| Formula | Space group | System | Theory | Remark | Result |
|---|---|---|---|---|---|
| BeCd3Se2Te2 | Pmm2 | on the lattice of BeMg3Se2Te2 | hybrid DFT (HSE06) | - | lowest optical-branch frequency at the BZ center (negative for an imaginary mode) 25.35 cm^-1 |
| S₆SnTaTi | P3m1 | - | DFT-PBEsol | doubtful: it includes the strain energy of another functional's geometry | E_f -0.93 eV/atom |
| Rb2AlH5 | P4/mmm | - | HSE12 | - | CBM effective mass 0.50 mₑ |
| AlBInP₃ | P3m1 | using the InAlBAs₃ cell parameters | DFT (LDA) | - | lowest optical-branch frequency at the BZ center (negative for an imaginary mode) 74.10 cm^-1 |
| LaMg₂Se₆Ta | R3̄ | - | DFT (r2SCAN) | - | E_f -1.33 eV/atom |
| GdGa3O6 | R3 | +2.4% uniaxial strain along [0001], other dimensions held | PBEsol+SOC | - | total magnetic moment per atom 0.70 μ_B/atom |
| Ba₂CuPdSb₂ | P6̄m2 | - | PET-OMAD-S (machine-learned potential) | - | GH 22.20 GPa; VRH-averaged elastic modulus E 58.02 GPa; elastic stiffness constant C11 92.38 GPa; elastic stiffness constant C12 53.84 GPa; elastic stiffness constant C13 27.63 GPa; elastic stiffness constant C33 65.00 GPa |
| NbPtTi₂ | Fm3̄m | - | DFT-PBEsol | - | Debye temperature from elastic constants 360.4 K |